DFT results

DFT-PBEsol predicts that CaO<sub>6</sub>Sb<sub>2</sub>Sn in No. 146 (strained +0.75% in shear between [1-100] and [0001]) has a low-frequency dielectric constant of 10.4.